First-principles data

Task: estimate the HSE06 on r2SCAN+rVV10 geometries result for Y/Ta co-substituted Pca2₁ Hf0.5Zr0.5O2 (Y on 6.25% of cation sites, Ta on 6.25% of cation sites) ((001) film at 0% biaxial strain, one quasi-random Hf14Zr14Y2Ta2O64 cell, uniform polarization reversal through the tetragonal structure) (remark: not checked against measurements).
Answer: switching barrier 53.2 meV per formula unit

Task: estimate the PBEsol result for La/Ta co-substituted Pca2₁ ZrO2 (La on 6.25% of cation sites, Ta on 6.25% of cation sites) ((001) film at -2% biaxial strain, one quasi-random Zr28La2Ta2O64 cell, uniform polarization reversal with the polar and spacer layers swapping roles) (remark: not checked against measurements).
Answer: switching barrier 28.1 meV per formula unit, energy of the reversed state relative to the start, with the dopants left in place -3.3 meV per formula unit and spontaneous polarization (half the charge switched along c) 57.8 μC/cm²

Task: estimate the HSE06 on r2SCAN+rVV10 geometries result for polar orthorhombic (Pca21) HfO2 with Gd on 6.25% of the cation sites and compensating vacancies on 1.56% of the O sites ((111) film at -2% biaxial strain, one quasi-random Hf30Gd2O63 cell, lowest unconstrained path found for polarization reversal in 32 formula units) (remark: not checked against measurements).
Answer: switching barrier 39.3 meV per formula unit

Q: What does PBEsol give for Be-Si co-doped wurtzite GaN with 8.33% Be and 8.33% Si on the cation sites (stress-free, one quasi-random Ga40Be4Si4N48 cell, uniform polarization reversal through the layered hexagonal structure) (remark: not checked against measurements)?
A: The switching barrier is 433.5 meV per formula unit, the energy of the reversed state relative to the start, with the dopants left in place is -1.7 meV per formula unit and the spontaneous polarization (half the charge switched along c) is 137.5 μC/cm².